* a-InGaZnO4 (cooling rate 270 K/ps), Zn atom (neighbours O at 1.91, 1.99 and 2.03 Å; H at 1.69 Å; nearest metal In at 3.05 Å; 1.69 Å from the defect) at an O vacancy holding two H (charge +2; as one H on metal and a hydroxyl; the missing O was bonded to 1 In, 1 Ga and 2 Zn; nearest metals Ga at 1.8 Å, Zn at 2.1 Å, In at 2.3 Å, Zn at 2.5 Å and Zn at 3.3 Å): HSE06 on r2SCAN geometries (remark: such values missed their lab check; a learned potential made the glass) ⁶⁷Zn quadrupolar coupling constant C_Q -21.0 MHz, asymmetry parameter of the nuclear quadrupole interaction 0.59